Simulation summary

Formula, Case, Theory, Remark, Initial-state chemical shift of the O 1s binding energy from its mean in the defect-free film [eV], "O 1s binding energy shift in the initial-state approximation, relative to the same atom without the defect [eV]"
amorphous InGaZnO4 with a low mass density of 5.24 g cm⁻³, "O atom (bonded to 2 In and 1 Ga; 3.77 Å from the defect) at interstitial H (charge -1; as H on metal; nearest metals Ga at 1.6 Å, Ga at 2.5 Å, In at 2.7 Å, Ga at 3.2 Å and Ga at 3.8 Å)", r2SCAN, "not checked against measurements; a learned potential made the glass; usually not the lowest form at this charge; without the cell's charged background, about 0.2 eV higher per unit of positive charge; with the core hole its sign may differ", -0.39, 0.02